{"compound": "Sr₄SnBiO", "space_group": "Cmcm", "method": "r2SCAN+rVV10", "Sr 4d PDOS at EF (states/eV/Sr atom)": 0.24, "Sn 5s PDOS at EF (states/eV/Sn atom)": 0.013, "Sn 5p PDOS at EF (states/eV/Sn atom)": 2.04, "Bi 6s PDOS at EF (states/eV/Bi atom)": 0.003, "Bi 6p PDOS at EF (states/eV/Bi atom)": 0.40, "O 2p PDOS at EF (states/eV/O atom)": 0.028}
{"compound": "chromous fluoride", "space_group": "P2₁/c", "method": "r2SCAN+U", "elastic modulus c11 [GPa]": 94.8, "elastic modulus c12 [GPa]": 50.1, "elastic modulus c13 [GPa]": 58.5, "elastic modulus c22 [GPa]": 77.2, "elastic modulus c23 [GPa]": 63.9, "elastic modulus c33 [GPa]": 93.8}
{"compound": "Cs₃SbF₈", "space_group": "P6₃mc", "method": "r2SCAN with spin–orbit coupling", "spin-splitting energy ΔE (VB) [meV]": 0.00, "spin-splitting energy ΔE (CB) [meV]": 0.00}
{"compound": "Cs₆OBr₄", "space_group": "R-3c", "method": "r2SCAN+rVV10", "hole effective mass along c [m0]": 47}
{"compound": "KGaThCl₆", "space_group": "P-31c", "method": "r2SCAN+rVV10", "energy separation ΔE to the next valence band [eV]": 0.30}
{"compound": "Sc₅CrRu₆", "space_group": "Immm", "system": "Ru-99 Mossbauer data", "method": "r2SCAN", "⟨δ⟩ relative to Ru metal [mm/s]": -0.10}
{"compound": "C₁₅H₁₅CuNO₅", "space_group": "P2₁", "method": "r2SCAN+rVV10", "volume [Å³ per atom]": 9.1}
{"compound": "MgAg₄Au₄", "space_group": "I4/mmm", "method": "r2SCAN", "unscreened free-carrier plasma energy ħω_p [eV]": 7.45, "lowest of the three principal unscreened plasma energies [eV]": 7.02, "plasmonic quality factor −ε1/ε2 at 633 nm": 3.8, "percentage of solar radiation absorbed by an opaque slab [%]": 17, "daylight transmittance of a 10 nm film [%]": 51, "width of the energy range where the principal components of Re ε differ in sign [eV]": 0.00}
{"compound": "barium monofluorophosphate", "space_group": "P2₁/c", "method": "r2SCAN", "∂Eg/∂p [meV/GPa]": 86.9, "theoretical volumetric deformation potential of the energy gap [eV]": -4.69, "theoretical direct-gap volume deformation potential aV [eV]": -4.63, "B [GPa]": 54.0}
{"compound": "Sc₄GaS₂", "space_group": "Cmcm", "method": "r2SCAN", "dip position in the reflection spectrum [nm]": 740, "reflectance at the local minimum of the reflection spectrum [%]": 45}
{"compound": "Sr₂Pd₃CuGe₄", "space_group": "P-4m2", "method": "r2SCAN", "ε2^inter(0.5 eV)": 69, "ε2^inter(0.75 eV)": 47, "ε2^inter(1 eV)": 31, "ε2^inter(1.25 eV)": 22, "ε2^inter(1.5 eV)": 19, "ε2^inter(2 eV)": 9.5}
{"compound": "Zr₄AgSi₄", "space_group": "C2/m", "method": "r2SCAN", "average atomic basin volume of zirconium from Bader analysis [Å³]": 15.2, "average atomic basin volume of silver from Bader analysis [Å³]": 19.3, "average atomic basin volume of silicon from Bader analysis [Å³]": 19.7}
{"compound": "Y₅Zn₄In", "space_group": "P4/mmm", "method": "r2SCAN", "remark": "metallic, and in good metals electrons carry most of the heat", "K/G": 1.68, "longitudinal wave speed cL [km s⁻¹]": 4.48, "sound velocity vT (shear mode) [km s⁻¹]": 2.58, "Debye sound velocity vD [km s⁻¹]": 2.86, "ΘD [K]": 298, "κph,min [W/m·K]": 0.66}
{"compound": "BaMg₂Ag₄Zn", "space_group": "R-3m", "method": "r2SCAN", "worst-axis resistivity scaling figure of merit ρ0 × λ [×10⁻¹⁶ Ω m²]": 24.3}
{"compound": "BaSnTeO6", "space_group": "P-31c", "system": "119Sn Mössbauer spectrum", "method": "r2SCAN", "δIS (Sn, rel. to CaSnO₃ or SnO₂) [mm/s]": 0.15, "Mössbauer quadrupole splitting of tin [mm/s]": -0.43, "electric field gradient (EFG) Vzz at tin nuclei [×10²¹ V/m²]": 5.17, "Sn quadrupolar asymmetry parameter ηQ": 0.00}
{"compound": "Ta₅VMo₄", "space_group": "P4/mmm", "method": "r2SCAN", "electric field gradient (EFG) Vzz at vanadium nuclei [×10²¹ V/m²]": -0.11, "V quadrupolar asymmetry parameter ηQ": 0.00, "magnitude of the V quadrupole coupling constant [MHz]": 0.139, "max. NQR freq. (V) [MHz]": 0.030}
{"compound": "ordered Sr₀.₂₅Ca₀.₇₅Te", "space_group": "Cmmm", "method": "r2SCAN shifted to the HSE06 gap with spin–orbit coupling", "refractive index in the long-wavelength limit": 2.41, "ε∞": 5.80, "optical constant n at 589 nm": 2.59, "long-wavelength refractive-index anisotropy": 0.001, "Δn(589 nm)": 0.002, "direct absorption edge (α = 1 μm⁻¹) [eV]": 3.06}
{"compound": "V₂Si₄O₁₁", "space_group": "P-1", "method": "r2SCAN+U", "elastic shear modulus [GPa]": 53.5, "elastic modulus [GPa]": 135, "negative ratio of transverse to axial strain": 0.26, "calculated density [g/cc]": 3.30, "B [GPa]": 86.6, "universal anisotropy index (5G_V/GR + KV/KR − 6)": 1.1}
{"compound": "ZrCrCo", "space_group": "Amm2", "method": "r2SCAN", "average Zr Bader charge [e]": 1.25, "average Cr Bader charge [e]": -0.30, "average Co Bader charge [e]": -0.95}
{"compound": "fluckite CaMn(HAsO₄)₂·2H₂O", "method": "r2SCAN+U+rVV10", "⟨μ_spin(Mn)⟩ including induced moments [μ_B]": 5}
{"compound": "Na3Li3CoBr8", "space_group": "R-3m", "method": "r2SCAN+U+rVV10", "VB1–VB2 splitting in the spin channel of the VBM [eV]": 0.10}
{"compound": "Ba₃Ce₂UP₆", "space_group": "C2/m", "method": "r2SCAN+rVV10", "formation energy from the elements [eV per atom]": -1.41}
{"compound": "CuAgSn4", "space_group": "C2/c", "method": "r2SCAN", "ε2^inter(3 eV)": 11, "ε2^inter(5 eV)": 3.5}
{"compound": "ZrCoPt2", "space_group": "P4/mmm", "method": "r2SCAN", "ε2^inter(3 eV)": 24, "ε2^inter(5 eV)": 8.3}